We ran TASK on near-interfacial V_In defect containing 2 added H atoms, a-HfO2 on a-In3GaZn2O8 (3.2 Å into the a-In3GaZn2O8 from interface 1) (remark: one site in one model; one charge is only metastable; the glass itself may hold the carrier; the same calculation in HSE06 missed its lab check) and found that its defect level (0/-1) above EV of a-In3GaZn2O8 is -0.29 eV.

When an O vacancy near the interface of amorphous Al2O3 on amorphous In3GaZn2O8 (4.2 Å into the amorphous In3GaZn2O8 from interface 2, at a site bonded to 3 In) is calculated with r2SCAN meta-GGA (remark: one site in one model; one charge is only metastable; the defect moves or rebonds away from this site; not converged with the cell's size; a lower structure may be missing; the same calculation in HSE06 missed its lab check), the defect level (+2/+1) above EV of a-In3GaZn2O8 is 2.57 eV.